crystal, symmetry, system, theory, remark, substitution energy [eV]
MnPd₂, "Pnma, no. 62", "cobalt-on-manganese substitution, on 1 of 8 sublattice sites", PBEsol, -, 1.06
indium monoiodide (InI), "Cmcm, no. 63", "tellurium-on-iodine substitution, on 1 of 12 sublattice sites", rev-vdW-DF2, -, 1.59
BaSrF2Cl2, Imma, "I substituting for Cl (9-fold site), 1 in 8", MACE-MPA-0 (machine-learned potential), -, 1.48
GeP, -, "Te substituting for P (site 1 of 3) in a sheet, 1 in 18", LDA, doubtful, 0.93
CoAl₇, "P1̄, no. 2", "nickel-on-cobalt substitution, on 1 of 4 sublattice sites", PBEsol, -, -0.18
TiIrO₄, "Cmmm, no. 65", "indium-on-iridium substitution, on 1 of 4 sublattice sites", r2SCAN+SOC, doubtful: it includes the strain energy of another functional's geometry, -1.90
SnGeSi₂O₈, "Cmmm, no. 65", "bismuth-on-germanium substitution, on 1 of 4 sublattice sites", revPBE, doubtful: it includes the strain energy of another functional's geometry, 4.12
TiPtSe2Te2, -, "Cl substituting for Te (next to 3 Ti) in a sheet, 1 in 8", PBE, doubtful: it includes the strain energy of another functional's geometry, -1.23
Ga3AlAs2P2, P1, "Cd substituting for Ga (site 3 of 3), 1 in 12", PBE, doubtful: it includes the strain energy of another functional's geometry, 1.35
nonacobalt octasulfide (Co₉S₈), "I4/mmm, no. 139", "copper-on-cobalt substitution (6-fold site), on 1 of 18 sublattice sites", PBEsol, -, 1.53
Ti₃CrN₄, "P4/mmm, no. 123", "sulfur-on-nitrogen substitution (next to 1 Cr and 5 Ti), on 1 of 16 sublattice sites", MACE-MPA-0 (machine-learned potential), -, 2.46
Pb₄SSe₂Te, "Pmmm, no. 47", "phosphorus-on-sulfur substitution, on 1 of 4 sublattice sites", MACE-MPA-0 (machine-learned potential), -, 1.70
MgZnO2, P-4m2, "Ag substituting for Mg, 1 in 8", optB88-vdW, doubtful: it includes the strain energy of another functional's geometry, 6.57
Ga₄Te₃Se, "P3m1, no. 156", "antimony-on-tellurium substitution (site 2 of 3), on 1 of 12 sublattice sites", vdW-DF-cx, doubtful: it includes the strain energy of another functional's geometry, 1.06
YScIn₂N₄, "R3m, no. 160", "zirconium-on-yttrium substitution, on 1 of 4 sublattice sites", PBEsol, -, -0.07
BiRuO₃, "R3c, no. 161", "magnesium-on-bismuth substitution, on 1 of 6 sublattice sites", AM05, doubtful: it includes the strain energy of another functional's geometry, -2.52
Hf₃CN₂, "C2/m, no. 12", "boron-on-carbon substitution, on 1 of 5 sublattice sites", PBEsol, -, 0.77
Al₂GeSiO₇, "Cm, no. 8", "iron-on-silicon substitution, on 1 of 4 sublattice sites", PBEsol, -, 6.51
Pt₂GeSi, "Pmc2₁, no. 26", "gallium-on-silicon substitution, on 1 of 8 sublattice sites", PBE, -, -0.38
WMoO₆, "P4mm, no. 99", "niobium-on-tungsten substitution, on 1 of 4 sublattice sites", BLYP, doubtful: it includes the strain energy of another functional's geometry, -0.07
Ge₃Si₅, "P3m1, no. 156", "antimony-on-silicon substitution (site 3 of 5), on 1 of 20 sublattice sites", PBE, doubtful: it includes the strain energy of another functional's geometry, 0.91
IrCuAl4, I422, "Ga substituting for Ir, 1 in 4", PET-OMat-S (machine-learned potential), -, 2.32
Ag2Se, P212121, "P substituting for Se, 1 in 8", SCAN, doubtful: it includes the strain energy of another functional's geometry, 1.12
W₃MoSi₈, "Cmmm, no. 65", "tantalum-on-tungsten substitution (site 1 of 2), on 1 of 9 sublattice sites", r2SCAN, doubtful, -0.05